First-principles data

With r2SCAN, we obtain for the V_La–Hf_La center in hexagonal lanthanum sesquioxide (lowest-energy configuration for each charge state) (remark: the supercell may bias an open shell's anisotropy; not checked against measurements) a rate of change of the formation energy with equibiaxial tensile strain in (001), charge -3, Fermi level at the top of the valence band of -180 meV/%, a dE_f/dε for uniaxial stress ∥ [100] (ε > 0 in tension, q = -3, EF = E_VBM, min. over orientations) of -56 meV/% and a max ∂E_form/∂ε for [100] uniaxial stress, tension positive, maximum taken over orientations, charge state q = -3, εF = VBM of -18 meV/%.
With r2SCAN, we obtain for an O atom (bonded to 2 Ga and 1 Zn; 3.59 Å from the defect) at interstitial H (charge +1; as a hydroxyl; nearest metals Ga at 2.5 Å, Ga at 2.6 Å, Ga at 2.6 Å, Ga at 2.7 Å and Ga at 3.3 Å) in amorphous gallium zinc oxide with an atomic Ga:Zn ratio of 5:1 (remark: not checked against measurements; a learned potential made the glass; includes a lasting rearrangement of the glass; without the cell's charged background, about 0.2 eV higher per unit of positive charge; with the core hole its sign may differ) an initial-state O 1s core-level binding energy shift relative to the O average in the defect-free film of -0.46 eV and an initial-state O 1s core-level shift (CLS) from the same atom's binding energy in the pristine structure of 0.22 eV.
Calculations on the aqueous cleavage of the Si-C bond of SiF3-C≡CH (a cluster model of a low-k film, as made or after a plasma) by OH⁻ (explicit solvation by 3 further H2O, 1 mol dm⁻³ etchant, by an associative mechanism) with ωB97M-V/C-PCM//B3LYP-D4 (remark: this method missed its lab check; in ωB97M-V/SMD it lies below a neighboring minimum, so is no barrier from that side) yield a Gibbs energy ΔG of transition state 3 (involving 2 hydrogen transfers) at 25 °C referenced to the reactants at infinite separation of -23.6 kJ mol⁻¹.
With r2SCAN + Landauer transport, we obtain for W substituting for Cu at the Σ5 (310)[001] symmetric tilt grain boundary in θ-CuAl2 (solute concentration per unit boundary area: 1.1 nm⁻²) (remark: this method missed its lab check on pure metals' clean boundaries; may include another fault beside the boundary; may not be converged) a ΔγGB (specific resistance change from the clean GB) of 0.382 fΩ m², a resistance-area product of 0.884 fΩ m², a mean reflection coefficient for electrons of 45.0 % and a ballistic Landauer conductance per unit area of 0.5091 ×10¹⁵ S/m².
With rev-vdW-DF2//r2SCAN+rVV10, we obtain for the reaction O-SiH(NMe2)2* + MeOH → O-SiH(NMe2)(OMe)* + HNMe2 (co-reactant's ligand exchange; following O-H* + SiH(NMe2)3 → O-SiH(NMe2)2* + HNMe2; the grafted Si is bonded to one O of the surface) on (101) face of α-cristobalite (SiO2) bearing 4.9 single silanols (≡Si–OH) per square nanometre (simulation cell of area 1.63 nm²) (remark: r2SCAN+rVV10 missed its lab check on barriers) a ΔE‡ relative to the adsorbed reactants of 0.74 eV, a saddle-point energy relative to the reactant asymptote of 0.00 eV and a transition-state energy relative to the adsorbed products of 0.75 eV.
Calculations on the reaction MoH2Cp2* → MoH2(cyclo[CCHCHCHCH])(Cp)* + H* on Mo/Si-terminated tetragonal MoSi2(110) with rev-vdW-DF2 yield a stretched C-H bond length in the TS geometry (bond breaking) of 1.53 Å, a magnitude of the imaginary vibrational wavenumber at the saddle point, slab kept rigid of 754 cm-1, a Bader charge on the adsorbate in the transition state (net) of -0.97 e and a ZPE(TS) − ZPE(reactant state) of -0.17 eV.
With PBEsol on r2SCAN geometries, we obtain for the point defect Cr_Al in NiAl (nickel monoaluminide) (space group Pm-3m) (element-rich limits at μi = μi(pure element) or where a vacancy formation energy reaches zero, other compounds neglected) (remark: not checked against measurements) a dissolution energy of Cr from bulk Cr (Ni-rich) of 0.60 eV and a dissolution energy of Cr from bulk Cr (Al-rich) of 1.72 eV.
With HSE06, we obtain for V_O with 2 added H near the a-La2O3/a-SiO2 interface (6.0 Å into the a-SiO2 from interface 1) (remark: one site in one model; not checked against measurements) an energy of reaction for passivation, atoms referenced to H2 molecules, Fermi energy at midgap of a-La2O3 (negative = exothermic) of -1.13 eV.